When Au2Ca3 (P-3m1) is calculated with PET-MAD-S 1.6 (machine-learned potential), the volume is 27.9 Å3/atom.